{"compound": "La₂CuZn", "space_group": "R3m", "method": "rVV10", "lowest ω_opt(Γ) (< 0 if imaginary) [1/cm]": 91.26}
{"compound": "In₂GaAlO₆", "space_group": "P6̄m2", "method": "r²SCAN", "lowest ω_opt(Γ) (< 0 if imaginary) [1/cm]": 91.31, "lattice thermal conductivity (κxx + κyy + κzz)/3 at room temperature [W m⁻¹ K⁻¹]": 23.14, "κL perpendicular to c at room temperature [W m⁻¹ K⁻¹]": 24.69, "average lattice thermal conductivity of the isotopically pure crystal at room temperature [W m⁻¹ K⁻¹]": 23.23}
{"compound": "HZnOF", "space_group": "Pnma", "system": "sheared by +4.5% between the [100] and [010] axes", "method": "PET-OMat-S (machine-learned potential)", "lowest ω_opt(Γ) (< 0 if imaginary) [1/cm]": 55.83}
{"compound": "Rb₂HfBr₄I₂", "space_group": "C2/m", "system": "at the lattice parameters of Rb₂TiBr₄I₂", "method": "r²SCAN", "lowest ω_opt(Γ) (< 0 if imaginary) [1/cm]": 14.75}
{"compound": "MgCaScIn", "space_group": "F4̄3m", "method": "AM05", "lowest ω_opt(Γ) (< 0 if imaginary) [1/cm]": 126.2}
{"compound": "α-HgS", "system": "sheared by +2.25% between the [0001] and [11̄00] axes", "method": "rVV10", "lowest ω_opt(Γ) (< 0 if imaginary) [1/cm]": 35.17}
{"compound": "SrCaNCl", "space_group": "P6̄m2", "method": "r²SCAN", "lowest ω_opt(Γ) (< 0 if imaginary) [1/cm]": 50.69, "one-third of the trace of the high-frequency dielectric tensor": 4.292, "polarization-averaged long-wavelength refractive index": 2.072, "extraordinary minus ordinary refractive index": -0.095}
{"compound": "K2NaNbSe4", "space_group": "I-42m", "method": "GGA-PBEsol", "lowest ω_opt(Γ) (< 0 if imaginary) [1/cm]": 60.16, "one-third of the trace of the high-frequency dielectric tensor": 5.264, "polarization-averaged long-wavelength refractive index": 2.294}
{"compound": "NaAcSeTe", "space_group": "R3m", "method": "BEEF-vdW", "lowest ω_opt(Γ) (< 0 if imaginary) [1/cm]": 41.24}
{"compound": "Fe₂CoGe", "space_group": "P4/mmm", "system": "ε_biax = -0.5% in the (100) plane", "method": "r²SCAN", "lowest ω_opt(Γ) (< 0 if imaginary) [1/cm]": 164.3}
{"compound": "tetragonal FeSi₂", "system": "ε_biax = -0.8% in the (001) plane", "method": "GGA-PBEsol", "lowest ω_opt(Γ) (< 0 if imaginary) [1/cm]": 232.9}
{"compound": "TaCoPtZn", "space_group": "I4̄m2", "method": "PET-OMat-S (machine-learned potential)", "lowest ω_opt(Γ) (< 0 if imaginary) [1/cm]": 112.5}
{"compound": "SnGe", "space_group": "C2/m", "system": "6 GPa", "method": "PET-OMat-S (machine-learned potential)", "lowest ω_opt(Γ) (< 0 if imaginary) [1/cm]": 28.83}
{"compound": "Zn₃Hg₃Se₂S₄", "space_group": "Cm", "method": "GGA-PBEsol", "lowest ω_opt(Γ) (< 0 if imaginary) [1/cm]": 24.26}
{"compound": "LaRh₂PtB", "space_group": "P4/mmm", "method": "GGA-PBEsol", "lowest ω_opt(Γ) (< 0 if imaginary) [1/cm]": 65.86}
{"compound": "MgCa₃O₄", "space_group": "Cmmm", "method": "GGA-PBEsol", "lowest ω_opt(Γ) (< 0 if imaginary) [1/cm]": 141.5, "lattice thermal conductivity (κxx + κyy + κzz)/3 at room temperature [W m⁻¹ K⁻¹]": 8.508, "average lattice thermal conductivity of the isotopically pure crystal at room temperature [W m⁻¹ K⁻¹]": 8.598}
{"compound": "CaYC₄", "space_group": "Cmmm", "method": "HSE", "lowest ω_opt(Γ) (< 0 if imaginary) [1/cm]": 100.6}
{"compound": "Cd2Zn5S7", "space_group": "R3m", "method": "r²SCAN", "lowest ω_opt(Γ) (< 0 if imaginary) [1/cm]": 28.87, "lattice thermal conductivity (κxx + κyy + κzz)/3 at room temperature [W m⁻¹ K⁻¹]": 8.902, "κL perpendicular to c at room temperature [W m⁻¹ K⁻¹]": 10.09, "κL along the c axis at room temperature [W m⁻¹ K⁻¹]": 6.534, "average lattice thermal conductivity of the isotopically pure crystal at room temperature [W m⁻¹ K⁻¹]": 9.331}
{"compound": "Nb5Cr", "space_group": "Cmmm", "system": "at 10 GPa", "method": "PET-OMat-S (machine-learned potential)", "lowest ω_opt(Γ) (< 0 if imaginary) [1/cm]": 126.7}
{"compound": "Ti₂NbV₂Fe", "space_group": "C2/m", "method": "HSE12s", "lowest ω_opt(Γ) (< 0 if imaginary) [1/cm]": 134.8}
{"compound": "CuGa₃As₂Se₂", "space_group": "P4̄m2", "system": "4.5 GPa", "method": "PET-MAD-S 1.6 (machine-learned potential)", "lowest ω_opt(Γ) (< 0 if imaginary) [1/cm]": 55.48}
{"compound": "Pb₃Zn₂SeTe₄", "space_group": "R3m", "system": "at the lattice parameters of Hg₃Zn₂SeTe₄", "method": "PET-OMAD-S (machine-learned potential)", "lowest ω_opt(Γ) (< 0 if imaginary) [1/cm]": -29.32}
{"compound": "Zr3PtAl3Ge2", "space_group": "P-62m", "method": "PET-OMat-S (machine-learned potential)", "lowest ω_opt(Γ) (< 0 if imaginary) [1/cm]": 75.16}
{"compound": "cubic CaSiO₃ perovskite", "method": "CHGNet 0.3.0+D3(BJ) (machine-learned potential)", "lowest ω_opt(Γ) (< 0 if imaginary) [1/cm]": 211.3}
{"compound": "TiWV₂Ge₂", "space_group": "P4mm", "method": "PET-MAD-S 1.6 (machine-learned potential)", "lowest ω_opt(Γ) (< 0 if imaginary) [1/cm]": 99.33}
{"compound": "Sr₆SSe₃Te₂", "space_group": "C2/m", "method": "r²SCAN", "lowest ω_opt(Γ) (< 0 if imaginary) [1/cm]": 51.34, "lattice thermal conductivity (κxx + κyy + κzz)/3 at room temperature [W m⁻¹ K⁻¹]": 3.973, "average lattice thermal conductivity of the isotopically pure crystal at room temperature [W m⁻¹ K⁻¹]": 4.029}
{"compound": "LaPtIn₃", "space_group": "I4mm", "system": "ε_biax = +1% in the (001) plane", "method": "r²SCAN", "lowest ω_opt(Γ) (< 0 if imaginary) [1/cm]": 29.25}
{"compound": "NbRh", "space_group": "P4/mmm", "system": "sheared by +1.2% between the [100] and [001] axes", "method": "vdW-DF-cx", "lowest ω_opt(Γ) (< 0 if imaginary) [1/cm]": 161.1}
{"compound": "Mg₃BN₃", "space_group": "P4/mmm", "system": "relaxed from Pmmm", "method": "r²SCAN", "lowest ω_opt(Γ) (< 0 if imaginary) [1/cm]": 153.4, "lattice thermal conductivity (κxx + κyy + κzz)/3 at room temperature [W m⁻¹ K⁻¹]": 17.04, "κL perpendicular to c at room temperature [W m⁻¹ K⁻¹]": 19.11, "average lattice thermal conductivity of the isotopically pure crystal at room temperature [W m⁻¹ K⁻¹]": 17.57}
{"compound": "TiW₂Co", "space_group": "Imm2", "method": "HSE", "lowest ω_opt(Γ) (< 0 if imaginary) [1/cm]": 146.4}
{"compound": "HfTaIn₄", "space_group": "P4/mmm", "method": "BLYP", "lowest ω_opt(Γ) (< 0 if imaginary) [1/cm]": 52.12}
{"compound": "CaMg₂Cd₃", "space_group": "P4/mmm", "method": "HSE", "lowest ω_opt(Γ) (< 0 if imaginary) [1/cm]": 64.41}